Calculated properties

[HSE06] zincblende gallium arsenide [F4̄3m], nearest-neighbor V_Ga–O_As pair, N↑ − N↓ equivalent to 1 μB at q = -1 and 0 μB at q = -2 (remark: such values missed their lab check): reorganization energy in charge state -1, from the optimized geometry of charge state -2 = 0.14 eV, HR factor, q = -1, starting at the q = -2 geometry = 12, effective harmonic phonon energy of the q = -1 potential energy curve in the -1/-2 configuration coordinate diagram = 11 meV, reorganization energy in charge state -2, from the optimized geometry of charge state -1 = 0.23 eV, HR factor, q = -2, starting at the q = -1 geometry = 17, effective harmonic phonon energy of the q = -2 potential energy curve in the -1/-2 configuration coordinate diagram = 13 meV
[r²SCAN] amorphous indium-zinc oxide (2:1 In:Zn), O atom (bonded to 3 In and 1 Zn; 3.53 Å from the defect) at an O vacancy (charge 0; the missing O was bonded to 3 In and 1 Zn; nearest metals In at 1.6 Å, In at 2.1 Å, In at 2.4 Å, Zn at 2.7 Å and In at 3.7 Å) (remark: such values missed their lab check; a learned potential made the glass; it may ionize in a larger cell): electric quadrupole coupling constant C_Q of the O-17 nucleus = -1.35 MHz, EFG asymmetry parameter η = 0.29
[r²SCAN+rVV10] clean α-Al₂O₃(0001) surface, ligand transfer O* + COF2 → O-COF* + F*, which hands F to a top Al atom (originally bonded to 3 O), periodic surface cell, 1.37 nm² in area: zero-point vibrational energy correction to the adsorption energy before reaction = 0.05 eV, ZPE(product) − ZPE(separated reactants) = 0.04 eV
[r²SCAN] zinc-blende GaP [F-43m], N on P's site next to O on P's site, charge -1, C1 symmetry, local vibrational mode: the 5th highest of 5 (remark: the cell may be too small; may lie within the host's longitudinal optical band): KE(defect O)/KE(mode) = 0.69, KE(defect N)/KE(mode) = 0.04, kinetic energy distribution (KED) fraction for one gallium atom 1.95 Å from the defect's oxygen = 0.02, kinetic energy distribution (KED) fraction for one gallium atom 2.04 Å from the defect's oxygen = 0.02, displacement angle θ relative to ⟨100⟩ (defect O) = 14 °
[LAK ΔSCF on r²SCAN geometries] amorphous In-Ga oxide (In:Ga = 1:1), O atom (neighbours Ga at 1.83 Å (which has 4 O), Ga at 1.88 Å (4 O), In at 2.18 Å (6 O); 2.45 Å from the defect) at interstitial H (charge -1; as H on metal; nearest metals Ga at 1.5 Å, Ga at 2.6 Å, Ga at 2.9 Å, In at 2.9 Å and Ga at 3.0 Å) (remark: not checked against measurements; a learned potential made the glass; usually not the lowest form at this charge; includes a lasting rearrangement of the glass; without the cell's charged background, about 0.2 eV higher per unit of positive charge): ΔBE(O 1s) relative to the O mean in the defect-free film = -0.40 eV
[DD-RSH-CAM] ordered PbZr₀.₅Ti₀.₅O₃ [R3m], point defect Co_Ti (remark: not converged with the cell's size; less sure for a partly filled d or f shell; this method missed its lab check): (+4/+3) charge transition level above the VBM = 0.38 eV, (+4/+3) charge transition level below the CBM = 4.03 eV
[HSE06] zincblende Si₀.₅Ge₀.₅, nearest-neighbor Hᵢ–V_Si pair, ordered alloy, total magnetic moment 1 μB for q = 0 and 2 μB for q = -1 (remark: the spin is unsure; such values missed their lab check): reorganization energy in charge state 0, from the optimized geometry of charge state -1 = 0.14 eV, HR factor, q = 0, starting at the q = -1 geometry = 15, effective harmonic phonon energy of the q = 0 potential energy curve in the 0/-1 configuration coordinate diagram = 10 meV, reorganization energy in charge state -1, from the optimized geometry of charge state 0 = 0.16 eV, HR factor, q = -1, starting at the q = 0 geometry = 16, effective harmonic phonon energy of the q = -1 potential energy curve in the 0/-1 configuration coordinate diagram = 10 meV
[r²SCAN+rVV10] one Br atom on suspended monolayer h-BN with a tetravacancy from removing one N and its three nearest neighbours, its 6 edge atoms each passivated by one H, permeation TS: max. harmonic vib. freq. of the guest (frozen host) = 180 cm^-1, 2nd highest guest harmonic frequency in the rigid-sheet approximation = 162 cm^-1
[r²SCAN+rVV10] polar o-ZrO₂ with 6.25% of the cations replaced by Ce, uniform cation-plane-crossing switching path through Pbcm (oxygen crosses), (111) film, ε_biax = +1%, one quasirandom Zr₃₀Ce₂O₆₄ cell (remark: not checked against measurements): barrier height for polarization switching = 139.2 meV per formula unit, ΔE(reversed − initial), same dopant site occupancy = -2.7 meV per formula unit, spontaneous polarization P_s (half the switched charge along c) = 69.9 μC cm⁻², spontaneous polarisation normal to the film surface, P_s,⊥ = 40.3 μC cm⁻²
[rev-vdW-DF2 on r²SCAN+rVV10 geometries] hydrogenated amorphous silicon, with 10% H (modelled as H12Si108), reaction Si-H + CH3OH → Si-OCH3 + H2 of one molecule with one Si-H bond, mean over 3 typical bonds (remark: barely checked against measurements; a learned potential made the glass; some cells of the glass have a lower form; probably about 0.2 eV too low, to judge by coupled cluster on molecules): energy of the transition state with respect to the separated reactants (free molecule and glass) = 1.95 eV
[HSE06] V_O in a-In-Ga-Zn-O (In:Ga:Zn = 3:1:1), averaged over 3 sites with 2 In and 1 Ga around the O site (remark: a learned potential made the glass; not checked against measurements; the RPA puts such levels lower in energy; some of its traps are shallow in r2SCAN, and may ionise in a larger cell; leaves out sites that trap nothing; at some sites another trap is over 1 eV lower): depth of the ε(+2/0) transition level below the CBM, after any downhill hop at each charge = -0.14 eV
[rev-vdW-DF2] surface reaction MoO₂* → MoO* + O* over Si-terminated Mo₃Si(110) with a preadsorbed O density of 11.8 per nm², slab area 1.35 × 10⁻¹⁴ cm² per cell (remark: this method missed its lab check on clean surfaces' barriers; the layer has a lower arrangement that the search missed; the surface itself rearranges; the layer rearranges into a higher form than its reference, and a lower one may exist): difference in gas-referenced transition-state energy between the covered and clean surfaces (covered − clean) = 0.71 eV
[HSE06 on r²SCAN geometries] amorphous InGaZnO_x (In/Ga/Zn molar ratio 1/4/1), 12 In atoms, defect-free quenched configuration #3 (remark: such values missed their lab check, which had only other elements; a learned potential made the glass): ¹¹⁵In C_Q magnitude averaged over all sites = 219 MHz, mean absolute ¹¹⁵In quadrupolar coupling constant C_Q over the 8 sites coordinated by 5 O atoms = 259 MHz, mean absolute ¹¹⁵In quadrupolar coupling constant C_Q over the 4 sites coordinated by 6 O atoms = 139 MHz
[HSE06 ΔSCF on r²SCAN+rVV10 geometries] bare hexagonal La2O3(0001), surface O atom (bonded to 3 La, and to B of the adsorbate; 0.1 Å above the adsorbate-free surface's top heavy atom) beside reacted B2H6 (rearranged), coverage 0.83 per nm² (remark: its lab check passed, but had no case like this; the substrate's O line converged slowly; other products may be lower; a little less sure, as it converged slowly): O 1s chemical shift referenced to the substrate's own O 1s line = 1.82 eV
[ωB97M-V//ωB97X-D3(BJ)] gas-phase dissociative electron attachment e⁻ + V(NtBu)I3 → V(NtBu)I2 + I⁻ (remark: not checked against measurements; far from the other functionals; the double hybrid and the other functionals disagree): thermodynamic threshold (T = 0 K) = -1.10 eV
[RPBE//rev-vdW-DF2] decomposition of Si₃H₈* to SiH₃SiHSiH₃* + H* over silicon-terminated CoSi₂(111) with preadsorbed chlorine (9.0 atoms/nm²), slab area 1.12 × 10⁻¹⁴ cm² per cell (remark: not checked against measurements; the surface itself rearranges; the layer rearranges into a higher form than its reference, and a lower one may exist; may include a further rebuilding of the surface): reaction energy E_rxn, non-interacting separate adsorbates = 2.65 eV